Within r²SCAN, the (32-1) surface of NbCu2Au15In2 (space group C2/m) is found to have a vacuum work function of 4.97 eV.

The (112) surface of ZrZnSi (space group Pnma) was studied in r²SCAN, where its vacuum work function equals 4.28 eV.

A (10-10) slab of Fe3GaSi2 (space group P6/mmm, No. 191) was studied in r²SCAN, where its vacuum work function equals 4.44 eV.

Within r²SCAN, the (101) surface of LuNiSn (space group Pnma) (no spin) is found to have a vacuum work function of 3.48 eV.

A (11-20) slab of Zr3W2Si3C (space group P63/mcm, No. 193) was studied in r²SCAN, where its vacuum work function equals 4.32 eV.

Within r²SCAN, a (1 0 0) slab of HfTi3Ru4 (space group Im-3m, No. 229) is found to have a vacuum work function of 3.23 eV.

Within r²SCAN, a (0001) slab of InGaO2 (space group R-3m, No. 166) is found to have a vacuum work function of 4.01 eV.

Within r²SCAN, a (1 1 0) slab of YThSi2 (space group P21/m, No. 11) is found to have a vacuum work function of 3.11 eV.

A (1 1 -2) slab of Ta2Co2GeSi (space group P21/m, No. 11) (without spin polarization) was studied in r²SCAN, where its vacuum work function equals 4.64 eV.

A (10-10) slab of Ti2Mo4CoAl (space group R-3m, No. 166) was studied in r²SCAN, where its vacuum work function equals 3.92 eV.

Within r²SCAN, a (1 0 3) slab of MnFeCo2 (space group P4/mmm, No. 123) is found to have a vacuum work function of 4.29 eV.

Within r²SCAN, a (3-1-21) slab of Y6Pt7Cu (space group R-3, No. 148) is found to have a vacuum work function of 3.52 eV.

The (110) surface of VGa3 (space group I4/mmm) was studied in r²SCAN+rVV10, where its vacuum work function equals 4.10 eV.

Within r²SCAN, a (0 0 1) slab of Zr3N4 (space group P21/m, No. 11) is found to have a vacuum work function of 4.73 eV.

The (01-12) surface of MgZr2N3 (space group P-3m1) was studied in r²SCAN, where its vacuum work function equals 2.28 eV.

The (211) surface of HfZr4Ge3 (space group I4/mcm) was studied in r²SCAN, where its vacuum work function equals 3.25 eV.

Within r²SCAN, the (112) surface of HfZn2Al (space group P4/mmm) is found to have a vacuum work function of 4.12 eV.

Within r²SCAN, a (01-12) slab of Ti3Zn2N2 (space group P-3m1, No. 164) is found to have a vacuum work function of 3.51 eV.

A (1 1 1) slab of CoRhGa2 (space group Fm-3m, No. 225) was studied in GGA-PBEsol, where its vacuum work function equals 4.61 eV.

Within r²SCAN, a (1 0 0) slab of Y2CrB6 (space group Pbam, No. 55) is found to have a vacuum work function of 3.83 eV.

Within r²SCAN, the (111) surface of TiTaFe4Al2 (space group P4/mmm) is found to have a vacuum work function of 4.17 eV.

Within r²SCAN, a (1 1 0) slab of Hf5Si4 (space group P41212, No. 92) is found to have a vacuum work function of 4.42 eV.

Experimentally, Fe2O3 (R-3c) has a work function of 5.4 eV (average for clean surface). A (0 1 0) slab of Fe2O3 (space group Cmcm, No. 63) was studied in r²SCAN, where its vacuum work function equals 6.28 eV.

The (110) surface of LiAuAl2 (space group Fm-3m) was studied in r²SCAN, where its vacuum work function equals 3.36 eV.

Within r²SCAN, a (2 2 1) slab of Mo2ReAl (space group Fm-3m, No. 225) is found to have a vacuum work function of 4.52 eV.

Within r²SCAN, a (0001) slab of LaAl3C3 (space group P63/mmc, No. 194) is found to have a vacuum work function of 1.86 eV.

Within r²SCAN+rVV10, the (0001) surface of Pb2NbSe2 (space group R3m) is found to have a vacuum work function of 3.01 eV.

A (1 0 0) slab of YPt3Cu6Au3 (space group Imm2, No. 44) was studied in r²SCAN, where its vacuum work function equals 4.56 eV.

The (001) surface of BaAc4NiS4 (space group Pmmn) (no spin) was studied in r²SCAN, where its vacuum work function equals 1.15 eV.

Within r²SCAN, a (10-12) slab of BaAu2Sn (space group P63/mmc, No. 194) is found to have a vacuum work function of 3.59 eV.

Within r²SCAN, the (010) surface of Pt2RhSi (space group Cmcm) is found to have a vacuum work function of 5.17 eV.

Within GGA-PBEsol, a (1 5 0) slab of Ti2BeN (space group Cmcm, No. 63) is found to have a vacuum work function of 3.78 eV.